compound	space group	functional	result
Au2TiWO6	C2	r2SCAN+U	density 8.08 g cm⁻³
Ti11Mo10Al59	P2/m	r2SCAN	density 4.20 g cm⁻³; energy relative to the most stable decomposition products 22 meV per atom; E_coh 4.38 eV per atom; total density of states (TDOS) at EF 0.29 per eV per atom